{"formula": "Ag2YbGd", "sg": "Fm-3m, no. 225", "xc": "DFT-r2SCAN", "absorption of a small sphere in water (400 to 700 nm) [μm²/μm³]": 35, "absorption of a small sphere in water (700 to 1350 nm) [μm²/μm³]": 6.1}
{"formula": "Bi2AgO4", "sg": "P4/ncc, no. 130", "xc": "DFT-r2SCAN", "electrons per atom (filled shells, O 2p)": 5.0, "band centre from the valence band top (filled shells, O 2p) [eV]": -3.34}